{"compound": "I2O6S", "space_group": "C2/c, #15", "system": "O_i", "method": "r2SCAN+rVV10 with HSE06 band edges", "remark": "further charges may be stable", "unpaired electrons (charge +1)": 1, "unpaired electrons (charge 0)": 0.00, "unpaired electrons (charge -2)": 0.00}